Simulation summary

A defect pair of an oxygen interstitial and a chlorine-on-oxygen substitution in monoclinic ZrO2 (charge -2, spin 1/2, on the O site with 3 Zr at a mean 2.09 Å, about C1 symmetry, nucleus: Zr with 6 O at 2.11 to 2.28 Å and 1 Cl at 2.48 Å, with the most spin) was studied in DFT-HSE06 (remark: hardly checked against measurements for such a metal; the orbital term is left out, and may be large; the isotropic part lacks core polarization), where its b(⁹¹Zr) (axial hf coupling, A∥ = a + 2b) equals 11.4 MHz. Within DD-PBE0 on HSE06 geometries, a defect pair of an yttrium-on-zirconium substitution and a tantalum-on-hafnium substitution in hafnium zirconium oxide (HfZrO4) (Pc) (polar orthorhombic phase, Hf and Zr in alternate (001) planes, charge -1, spin 1/2, about C1 symmetry, nucleus: Zr with 7 O at 2.05 to 2.25 Å, 3.46 Å from the atom with the most spin) (remark: hardly checked against measurements for such a metal; the isotropic part lacks core polarization) is found to have a b(⁹¹Zr) (axial hf coupling, A∥ = a + 2b) of -0.43 MHz.